Task: estimate the HSE06 result for Pb₃MgTe₂I₄ in P-3m1, #164.
Answer: calculated bandgap energy 1.66 eV

Q: What does HSE06 give for NASICON-type AgTi₂(PO₄)₃?
A: The calculated bandgap energy is 3.70 eV.